rhombohedral P2 Pt1 S6 (No. 146), at T = 600 K / r2SCAN+rVV10 / frequency ω at which the normalized cumulative κ_L of 100 nm grains reaches 50%: 55 cm⁻¹ / frequency ω at which the normalized cumulative κ_L of 100 nm grains reaches 90%: 97 cm⁻¹
monoclinic cobalt metaphosphate (No. 15), at T = 300 K / r2SCAN+U / frequency ω at which the normalized cumulative κ_L of 100 nm grains reaches 50%: 113 cm⁻¹ / frequency ω at which the normalized cumulative κ_L of 100 nm grains reaches 90%: 407 cm⁻¹
trigonal Cr2 O6 U1 (No. 162), at T = 300 K / r2SCAN+U / frequency ω at which the normalized cumulative κ_L of 100 nm grains reaches 50%: 110 cm⁻¹ / frequency ω at which the normalized cumulative κ_L of 100 nm grains reaches 90%: 298 cm⁻¹
hexagonal Ca1 Co1 O1 S1 (No. 186), at T = 300 K / r2SCAN / frequency ω at which the normalized cumulative κ_L of 100 nm grains reaches 50%: 102 cm⁻¹ / frequency ω at which the normalized cumulative κ_L of 100 nm grains reaches 90%: 208 cm⁻¹
Zr3Pd4Bi4 (I-42m), at 300 K / r2SCAN / frequency ω at which the normalized cumulative κ_L of 100 nm grains reaches 50%: 43 cm⁻¹ / frequency ω at which the normalized cumulative κ_L of 100 nm grains reaches 90%: 92 cm⁻¹
LaCo3Cr4O12 (Im-3), at 600 K / r2SCAN+U / frequency ω at which the normalized cumulative κ_L of 100 nm grains reaches 50%: 99 cm⁻¹ / frequency ω at which the normalized cumulative κ_L of 100 nm grains reaches 90%: 296 cm⁻¹
2H-lanthanum dibromide, at T = 300 K / r2SCAN+rVV10 / frequency ω at which the normalized cumulative κ_L of 100 nm grains reaches 50%: 50 cm⁻¹ / frequency ω at which the normalized cumulative κ_L of 100 nm grains reaches 90%: 97 cm⁻¹
SrBe2N2 (I4/mcm), at 600 K / r2SCAN / frequency ω at which the normalized cumulative κ_L of 100 nm grains reaches 50%: 333 cm⁻¹ / frequency ω at which the normalized cumulative κ_L of 100 nm grains reaches 90%: 594 cm⁻¹
tetragonal As1 Cu1 Mg1 (No. 129), at T = 300 K / r2SCAN / frequency ω at which the normalized cumulative κ_L of 100 nm grains reaches 50%: 58 cm⁻¹ / frequency ω at which the normalized cumulative κ_L of 100 nm grains reaches 90%: 206 cm⁻¹
hexagonal B1 La3 O9 W1 (No. 173), at T = 300 K / r2SCAN / frequency ω at which the normalized cumulative κ_L of 100 nm grains reaches 50%: 60 cm⁻¹ / frequency ω at which the normalized cumulative κ_L of 100 nm grains reaches 90%: 313 cm⁻¹
RbPrS2 (R-3m), at 300 K / r2SCAN+rVV10 / frequency ω at which the normalized cumulative κ_L of 100 nm grains reaches 50%: 62 cm⁻¹ / frequency ω at which the normalized cumulative κ_L of 100 nm grains reaches 90%: 121 cm⁻¹
marcasite-type osmium ditelluride, at T = 300 K / r2SCAN / frequency ω at which the normalized cumulative κ_L of 100 nm grains reaches 50%: 98 cm⁻¹ / frequency ω at which the normalized cumulative κ_L of 100 nm grains reaches 90%: 155 cm⁻¹